Computed values

With r²SCAN, we obtain for a Ga atom (bonded to 4 O; to 6 O without the defect; 2.34 Å from the defect) at an O vacancy (charge +2; the missing O was bonded to 3 In and 1 Ga; nearest metals In at 2.1 Å, Ga at 2.3 Å, In at 2.5 Å, In at 3.0 Å and Ga at 3.3 Å) in glassy InGaZnO₄ (remark: not checked against measurements; a learned potential made the glass; includes a lasting rearrangement of the glass; without the cell's charged background, about 0.2 eV higher per unit of positive charge; with the core hole its sign may differ) an initial-state Ga 1s binding-energy shift (relative to its element's mean in the defect-free film) of -0.17 eV and an initial-state Ga 1s binding-energy shift (relative to the same atom without the defect) of 0.10 eV.